First-principles data

Calculations on MgLa2Co4Ge4 (space group Cmcm) with DFT (PBE) yield a length of lattice vector a of 10.36 Å, a unit-cell edge length b of 6.852 Å and a c of 10.98 Å.
With r2SCAN meta-GGA, we obtain for Mg3 Se1 Te2 (space group Imm2) a length of lattice vector a of 4.446 Å, a unit-cell edge length b of 13.35 Å, a c of 6.267 Å, a D_calc of 3.634 g/cm³, a mean NN distance of 2.653 Å and a shortest Te nearest-neighbour distance of 2.778 Å.
With DFT (PBEsol), we obtain for Ga1 In1 Te2 (space group I4/mcm) (uniaxial strain ε = +2.4% along [001]) (remark: doubtful) a length of lattice vector a of 8.194 Å, a maximum first-shell bond length around indium of 3.470 Å and an average lateral strain of -0.830 %.
With PBE+U, we obtain for Ag1 Co1 F7 Hf1 (space group Cmcm) a length of lattice vector a of 6.613 Å, a unit-cell edge length b of 10.47 Å and a c of 8.096 Å.
With r2SCAN meta-GGA, we obtain for Fe1 H2 Mn1 O4 (space group Pmc2_1) (uniaxial strain ε = -1% along [010]) a length of lattice vector a of 3.057 Å, a unit-cell edge length b of 4.491 Å, a c of 9.776 Å, a D_calc of 4.375 g/cm³, a mean NN distance of 1.392 Å and a shortest H nearest-neighbour distance of 0.992 Å.
With DFT (PBE), we obtain for Al1 Co8 Nb1 Ta2 (space group P3m1) a length of lattice vector a of 4.736 Å and a c of 7.693 Å.
Calculations on Cu2 Ni1 Pt1 (space group C2/m) ((010) in-plane biaxial strain of +3%) with DFT (PBE) yield a length of lattice vector a of 8.931 Å, a unit-cell edge length b of 2.620 Å, a c of 4.599 Å, a D_calc of 11.99 g/cm³, a mean NN distance of 2.603 Å and a shortest Ni nearest-neighbour distance of 2.613 Å.
With DFT (PBE), we obtain for O2 Ru1 S2 Sr2 (space group Imm2) (uniaxial strain ε = +1% along [001]) a length of lattice vector a of 3.867 Å, a unit-cell edge length b of 4.604 Å, a c of 14.66 Å, a D_calc of 4.739 g/cm³, a mean NN distance of 2.326 Å and a shortest O nearest-neighbour distance of 1.934 Å.
With PBE+D3(BJ), we obtain for WMoS3Se (space group P3m1) a length of lattice vector a of 3.181 Å, a c of 12.27 Å, a D_calc of 7.025 g/cm³, a mean NN distance of 2.425 Å, a shortest W nearest-neighbour distance of 2.413 Å and a maximum first-shell bond length around tungsten of 2.414 Å.
Calculations on Ge3 Ni2 Pd2 Si1 (space group Pm) ((001) in-plane biaxial strain of +3.6%) with DFT (PBE) yield a length of lattice vector a of 5.849 Å, a unit-cell edge length b of 3.595 Å, a c of 5.796 Å, a D_calc of 7.851 g/cm³, a mean NN distance of 2.407 Å and a shortest Ge nearest-neighbour distance of 2.373 Å.
Calculations on Li4 O6 Ta1 Y1 (space group C2) (uniaxial strain ε = +0.8% along [100]) with DFT (PBEsol) yield a length of lattice vector a of 5.327 Å, a unit-cell edge length b of 9.137 Å, a c of 5.383 Å, a D_calc of 5.351 g/cm³, a mean NN distance of 2.043 Å and a shortest O nearest-neighbour distance of 1.985 Å.
Calculations on Mn3S4 (space group Fd-3m) (+2.4% biaxial strain in the (111) plane) with DFT (PBE) yield a length of lattice vector a of 10.09 Å, a D_calc of 3.793 g/cm³, a mean NN distance of 2.365 Å, a shortest S nearest-neighbour distance of 2.325 Å and a maximum first-shell bond length around sulfur of 2.450 Å.
With DFT (PBEsol), we obtain for SiSn (space group Imm2) (+1% uniaxial strain along [100]) a length of lattice vector a of 4.261 Å, a unit-cell edge length b of 4.247 Å, a c of 29.84 Å, a D_calc of 4.514 g/cm³, a mean NN distance of 2.567 Å and a shortest Si nearest-neighbour distance of 2.455 Å.
With DFT (PBEsol), we obtain for O3 Sn1 Zr1 (space group R3m) ((0001) in-plane biaxial strain of +1%) a length of lattice vector a of 5.943 Å, a c of 7.155 Å, a D_calc of 5.870 g/cm³, a mean NN distance of 2.070 Å, a shortest O nearest-neighbour distance of 2.032 Å and a maximum first-shell bond length around oxygen of 2.224 Å.
Calculations on Si2 Ti1 Zr1 (space group Pmn2_1) with DFT (PBE) yield a length of lattice vector a of 3.729 Å, a unit-cell edge length b of 6.768 Å, a c of 5.184 Å, a D_calc of 4.957 g/cm³, a mean NN distance of 2.545 Å and a shortest Si nearest-neighbour distance of 2.442 Å.
With DFT (PBEsol), we obtain for Pb2TiSnO6 (space group I4mm) (-1.5% biaxial strain in the (001) plane) a length of lattice vector a of 5.569 Å, a c of 8.257 Å, a D_calc of 8.780 g/cm³, a mean NN distance of 2.057 Å, a shortest O nearest-neighbour distance of 1.858 Å and a maximum first-shell bond length around oxygen of 2.157 Å.
Calculations on Ag2 F7 Fe1 Ga1 (space group Imma) with PBE+U yield a length of lattice vector a of 7.407 Å, a unit-cell edge length b of 10.67 Å and a c of 7.925 Å.
With DFT (PBE), we obtain for zinc germanium nitride (ZnGeN2) (space group P3m1) (uniaxial strain ε = +0.8% along [11-20]) a length of lattice vector a of 3.210 Å, a c of 5.349 Å, a D_calc of 5.744 g/cm³, a mean NN distance of 1.893 Å, a shortest Ge nearest-neighbour distance of 1.797 Å and a maximum first-shell bond length around germanium of 2.002 Å.
Calculations on TiMo2NbS8 (space group P3m1) (-2% uniaxial strain along [1-100]) with PBE+D3(BJ) yield a length of lattice vector a of 3.178 Å, a c of 23.86 Å, a D_calc of 4.629 g/cm³, a mean NN distance of 2.405 Å, a shortest Ti nearest-neighbour distance of 2.390 Å and a maximum first-shell bond length around titanium of 2.405 Å.
With DFT (PBEsol), we obtain for Ag2 P2 S3 Te3 (space group Cm) a length of lattice vector a of 11.22 Å, a unit-cell edge length b of 7.533 Å, a c of 6.423 Å, a D_calc of 5.328 g/cm³, a mean NN distance of 2.300 Å and a lattice parameter β (conventional cell) of 119.7 degrees.
With DFT (PBE), we obtain for Al2 Co13 Er3 (space group R-3m) a length of lattice vector a of 4.831 Å and a c of 36.48 Å.
Calculations on Cr2 O6 Pr1 Y1 (space group Imm2) with PBE+U yield a length of lattice vector a of 5.474 Å, a unit-cell edge length b of 7.813 Å and a c of 5.508 Å.
Calculations on Ag5 Sn2 Zr1 (space group Pmm2) ((100) in-plane biaxial strain of -2%) with r2SCAN meta-GGA yield a length of lattice vector a of 4.793 Å, a unit-cell edge length b of 5.812 Å, a c of 5.518 Å, a D_calc of 9.376 g/cm³, a mean NN distance of 2.896 Å and a shortest Sn nearest-neighbour distance of 2.913 Å.
With DFT-LDA, we obtain for As1 Br1 Na1 Y1 (space group R3m) (2 GPa) a length of lattice vector a of 4.074 Å, a c of 20.00 Å, a D_calc of 4.620 g/cm³, a mean NN distance of 2.811 Å, a shortest Na nearest-neighbour distance of 2.829 Å and a maximum first-shell bond length around sodium of 3.017 Å.